Computed values

Within G0W0@ωB97X-D3(BJ)//ωB97X-D3(BJ), gaseous Pt(CO)2(NCMe) (name: (acetonitrile)dicarbonylplatinum) (remark: not checked against measurements) is found to have a vertical ionization energy from occupied level 7 (counted from the HOMO, degenerate levels as one) of 14.0 eV, a vertical ionization energy from occupied level 8 (counted from the HOMO, degenerate levels as one) of 15.7 eV, a vertical ionization energy from occupied level 9 (counted from the HOMO, degenerate levels as one) of 15.7 eV, a vertical ionization energy from occupied level 10 (counted from the HOMO, degenerate levels as one) of 16.3 eV, a vertical ionization energy from occupied level 11 (counted from the HOMO, degenerate levels as one) of 16.9 eV and a vertical ionization energy from occupied level 12 (counted from the HOMO, degenerate levels as one) of 17.3 eV.